At the r²SCAN level, the MnP-type NiSi(010) / C11b WSi2(110) junction (bottom-to-top order, 5:8 surface-cell match, maximum strain 2.2%, 2° twist between close-packed rows of successive crystals) (remark: an idealized interface) shows an area-normalized net Bader charge of the bottom NiSi slab of -1.3 e/nm² and a net areal Bader charge of the upper WSi2 layer of 1.3 e/nm².
According to r²SCAN, the MnP-type NiSi(010) / rock-salt TiN(001) junction (bottom-to-top order, 5:16 surface-cell match, maximum strain 2.4%, 3° twist between close-packed rows of successive crystals) (remark: an idealized interface; a lower structure may exist) has an area-normalized net Bader charge of the bottom NiSi slab of 0.1 e/nm² and a net areal Bader charge of the upper TiN layer of -0.1 e/nm².